rev-vdW-DF2 gives Fe on W's site in free-standing monolayer 2H-WS2 (remark: its spin or shape changed in this method; a lower bound, as the guest's own compounds aren't counted; not checked against measurements) an E<sub>form</sub> of the neutral defect, W-rich, Fe reference: bcc bulk of 3.03 eV and an E<sub>form</sub> of the neutral defect, S-rich, Fe reference: bcc bulk of 0.54 eV. r2SCAN+rVV10 predicts that substitutional F on the S site in freestanding 2H-MoS<sub>2</sub> monolayer (remark: not checked against measurements) has a zero-charge formation energy from gaseous F<sub>2</sub> and α-S of -0.65 eV. r2SCAN+rVV10 predicts that substitutional N<sub>2</sub> on the Se site in a freestanding 2H-WSe<sub>2</sub> monolayer (remark: the same atoms are lower as another defect; a lower bound, as the guest's own compounds aren't counted; not checked against measurements) has a formation energy at q = 0 under tungsten-rich conditions with N<sub>2</sub> gas as the nitrogen source of 2.18 eV and a formation energy at q = 0 under selenium-rich conditions with N<sub>2</sub> gas as the nitrogen source of 2.99 eV. HSE06 predicts that substitutional As on the Te site in freestanding 2H-MoTe<sub>2</sub> monolayer (remark: a lower bound, as the guest's own compounds aren't counted; not checked against measurements) has a formation energy of the neutral defect (Mo-rich, As from solid As) of 0.48 eV and a formation energy of the neutral defect (Te-rich, As from solid As) of 0.98 eV.